| crystal | symmetry | method | remark | result |
|---|---|---|---|---|
| Ga2S3 (digallium trisulfide) | R-3m | r2SCAN+D4 | - | minimum splitting between the top two valence bands near the VBM 0.05 eV; minimum eigenvalue of the hole effective-mass tensor 0.38 mₑ; largest principal effective mass of holes 2.68 mₑ; splitting between the top two valence bands at the VBM 0.63 eV; mean in-plane effective mass of holes mh* 2.68 mₑ |
| Tl2In2Te3 | R-3m | the learned potential PET-MAD, at its own relaxed structure and not DFT's | - | mean atomic volume of the MLFF-optimized structure 37.26 Å³ per atom; MLIP formation energy (MLIP-relaxed structures) -0.421 eV per atom; formation energy with respect to competing phases, with relaxations and energies from the same ML interatomic potential 28 meV/atom |
| KGaAsH | P3m1 | at 0 K, r2SCAN | - | largest clamped electro-optic coefficient 2.20 pm/V; maximum clamped electro-optic figure of merit n³r 48.0 pm/V; constant-strain n³r normalised by the permittivity along the field for the most favourable direction 5.03 pm/V |
| LuCrSeS | R3m | DFT-r2SCAN | - | net magnetization 1.25 μB per atom |
| LuAc2AlO6 | Fm-3m | DFT-r2SCAN | - | volume per atom 13.2 Å³ per atom |
| Hg2AlSBr2 | P-1 | r2SCAN+rVV10 | - | net magnetization 0.00 μB per atom |
| InNbS2 | P-6m2 | r2SCAN with spin-orbit coupling | - | average band spin splitting at the Fermi energy calculated with r2SCAN 41 meV |
| MgAlSiN3 | P21 | DFT-PBEsol | - | heat of formation -1.34 eV per atom |
| ZnInGaSe4 | I-4 | DFT-r2SCAN | without LO-TO splitting | maximum zone-center phonon frequency (no LO-TO splitting) 248 1/cm |
| K2NbO3(OH) | Cc | DFT-r2SCAN | - | crystal density 3.69 g/cm³; decomposition energy (negative if stable) -11 meV/atom; energy of cohesion 5.02 eV per atom |
| Th2Pd3Ge4 | Cmcm | PBEsol, Reuss's bound at 300 K | - | PBEsol Reuss bulk modulus KR at 300 K 126.5 GPa |
| W2PSe4Cl3 | R3 | r2SCAN+rVV10 with independent particles and HSE06's gap, where absorption reaches 1 per μm | - | E(α = 1 μm⁻¹) 2.04 eV |